Co1 Ge1 Zr1 (P6$_{3}$/mmc) / HSE06 / computed band gap E$_{g}$ 0.00 eV
Pt3Si (C2/m), -2% biaxial strain in the (100) plane / HSE06 / computed band gap E$_{g}$ 0.00 eV
Bi1 Rh1 Se1 (P2$_{1}$3), at 1.5 GPa / B3PW91 / computed band gap E$_{g}$ 1.38 eV
Cu4 Mn1 S5 (I$\bar{4}$), -1% biaxial strain in the (001) plane / HSE06 / computed band gap E$_{g}$ 0.00 eV